Computed values

Within r2SCAN, Ag1 Cu1 Ga2 (space group R3m) is found to have an interband ε2 (3 eV) of 9.8 and an interband ε2 (5 eV) of 5.1.

Within r2SCAN+U, NaMnInF6 (space group P42nm) is found to have a nearest neighbours (In–F) of 2.08 Å, a nearest neighbours (Mn–F) of 2.11 Å and a nearest neighbours (Na–F) of 2.22 Å.

Within r2SCAN, Hf1 Pd4 Pt4 (space group I4/mmm) is found to have a permittivity at 633 nm (ε1) of -6.0 and a permittivity at 633 nm (ε2) of 23.

Within r2SCAN+U shifted to the HSE06 gap, As1 Co1 O4 (space group Imma) is found to have an onset of direct absorption at 1 per μm of 4.53 eV, a computed onset above band gap of 0.34 eV, an onset of direct absorption at 10 per μm of 4.59 eV, a direct absorption at 589 nm of 0.00 per μm and an efficiency of an ideal solar cell 0.5 μm thick by direct absorption of 0.0 %.

PtCu3Au2 (space group Cmmm) was studied in r2SCAN, where its states at the Fermi level equals 0.28 per eV per atom.

Al3 Fe2 La1 (space group Cmcm) was studied in r2SCAN, where its volume equals 18.0 Å³ per atom.

Fe(CO3)(SO4) (space group P-1) was studied in r2SCAN+U+rVV10, where its shear modulus equals 16.0 GPa, its Young's modulus equals 40.0 GPa, its Poisson ratio equals 0.25, its density equals 2.85 g/cm³, its hydrostatic bulk modulus equals 24.3 GPa and its universal anisotropy index equals 3.3.

Within r2SCAN+rVV10, Ce1 K2 S4 U1 (space group P2/m) is found to have a formation energy of -1.96 eV per atom.

Ba2 Mn1 O6 Ta1 (space group Pnma) was studied in r2SCAN+U, where its electron mass (along b) equals 0.36 m_e, its electron mass (along a) equals 6.9 m_e and its electron mass (along c) equals 7.5 m_e.

La1 Nb1 Sn3 (space group P6₃/mmc) was studied in r2SCAN, where its unscreened plasma energy of free electrons equals 2.56 eV, its least unscreened plasma energy over polarisations equals 2.38 eV, its lowest plasmon equals 14.69 eV, its sunlight absorbed by an opaque piece equals 45 %, its daylight through a 10 nm film equals 16 % and its width of hyperbolic range equals 0.00 eV.

Within r2SCAN, Ag1 Ga1 La1 (space group P-6m2) is found to have a formation energy of -0.54 eV per atom.

O4 Pt1 Rh1 (space group I4₁md) was studied in r2SCAN, where its Curie Weiss temperature equals 104 K.